zinc(II) oxide (ZnO), arsenic-for-oxygen substitution, net magnetization 2 μB (q = +1), 1 μB (q = 0)
functional: HISS
remark: such values missed their lab check
vertical PL energy, conduction band electron captured by the defect at q = +1: 0.88 eV
vertical photoionisation energy for electron release from charge state 0: 2.38 eV
Eem for hole capture at q = 0 (vertical, if radiative): 1.08 eV
vertical photoionization energy for hole emission from charge state +1: 2.59 eV

wurtzite-structure GaN containing 16.7 at.% strontium and 16.7 at.% tin relative to total cations, fully relaxed, single Ga32Sr8Sn8N48 SQS, single domain
functional: r2SCAN+rVV10
remark: this method missed its lab check; the gap is narrow, which makes responses unsure; linear only in small strains
piezoelectric strain coefficient d31: -2.7 pm/V
piezoelectric strain coefficient d15: -5.8 pm/V